Calculated properties

1. RbCsAgAu3P2 (space group Cm): r2SCAN mean interatomic distance between gold and its 2 nearest neighbouring atoms 2.338 angstrom, mean interatomic distance between silver and its 2 nearest neighbouring atoms 2.383 angstrom
2. delafossite PdCoO₂, under 5 GPa: PBEsol volume 9.9 A^3/atom
3. Li₂LaBiS₄ (space group P2/m): SOGGA theoretical bandgap 1.65 eV
4. MoC (space group Cmcm): PBEsol electronic density of states near the Fermi level (within about 0.2 eV) 0.487 states/eV per atom, average band velocity magnitude at E_F 5.921 10⁵ m/s
5. K₂CaTiS₄ (space group P2/m): BEEF-vdW bulk modulus B_0 42 GPa
6. As₂GeO₅ (space group Cmc2₁): r2SCAN (remark: doubtful) directional harmonic mean hole mass ⟨1/m_h*⟩⁻¹ 2.301 m0
7. GaAlAsSb (space group Pmm2): PBEsol Hill shear modulus 34.18 GPa, modulus of elasticity (Hill average) 86.20 GPa, isotropic Poisson ratio (VRH) 0.261, Vickers hardness predicted by an empirical model 5.161 GPa, longitudinal sound velocity v_l (polycrystalline) 4.733 km s⁻¹, v_t (polycrystal) 2.691 km s⁻¹
8. L12 MnPt₃ (space group Pm3̄m), (110) biaxial strain, ε = -1.6%: HLE17 electronic density of states near the Fermi level (within about 0.2 eV) 0.837 states/eV per atom, average band velocity magnitude at E_F 4.196 10⁵ m/s, spin polarization P close to the Fermi level -10.03 %, largest single-site spin moment (m_max) 4.290 Bohr magnetons; vs observed: unstrained MnPt3 (Cu3Au type, Pm-3m): ordered moment 3.6 μB (for Mn, 77 K, atomically ordered)
9. HgAl2 (space group Fm-3m), on the lattice of AuAl2: PBEsol (remark: without LO-TO splitting) maximum zone-center phonon frequency (no LO-TO splitting) 283 cm-1
10. Ti₃MoCo₂ (space group P4/mmm): optB88-vdW electronic density of states near the Fermi level (within about 0.4 eV) 0.974 states/eV per atom
11. Mg₆NbV₂Pb₃ (space group C2/m): PBEsol bulk modulus B_0 64 GPa
12. YCuNiGe₂ (space group I4̄m2): PET-OMat-S (machine-learned potential) lowest zone-centre optic mode frequency (negative when imaginary) 79.96 cm-1